We ran transition-state theory on ωB97M-V//r2SCAN+rVV10 with a CCSD(T) cluster correction on the etch step (*O)2(*S)SiF + HF(g) → (*O)(*S)SiF2 + *OH (HF breaking the Si-O back bond; S in place of one of the site's O neighbours) on α-cristobalite SiO2(101) with 4.9 single Si-OH groups per nm² (in-plane supercell area: 1.63 nm2) (remark: r2SCAN+rVV10 missed its lab check on barriers) and found that its common logarithm of the reaction frequency per free site in s⁻¹ at 25 °C, gas supplied at 1 Torr is -16.7, its common logarithm of the reaction frequency per free site in s⁻¹ at 250 °C, gas supplied at 1 Torr is -8.5, its common logarithm of the reaction frequency per free site in s⁻¹ at 600 °C, gas supplied at 1 Torr is -4.1, its log10 of the rate coefficient in s⁻¹ for crossing the activation barrier from the adsorbed state, 25 °C is -16.4, its log10 of the rate coefficient in s⁻¹ for crossing the activation barrier from the adsorbed state, 250 °C is -3.9 and its log10 of the rate coefficient in s⁻¹ for crossing the activation barrier from the adsorbed state, 600 °C is 2.7. We ran transition-state theory on rev-vdW-DF2//r2SCAN+rVV10 on the reaction SiHCl3(g) + H* → SiHCl2* + HCl(g) (exchange with a surface group; the two bonds swap partners) at a surface Si atom at a step's edge on H-passivated Si(001)-(2×1) with nonrebonded SB step edges (4.73 nm² simulation cell) (remark: not checked against measurements) and found that its log10 of the number of barrier crossings per second per free site from the gas at 1 Torr, 400 °C is -12.9, its log10 of the number of barrier crossings per second per free site from the gas at 1 Torr, 600 °C is -9.5, its log10 of the number of barrier crossings per second per free site from the gas at 1 Torr, 800 °C is -7.2, its log10 of the number of barrier crossings per second per free site from the gas at 1 Torr, 1000 °C is -5.7, its lg(k/s⁻¹), adsorbed state → TS, at 400 °C is -3.8 and its lg(k/s⁻¹), adsorbed state → TS, at 600 °C is 0.0.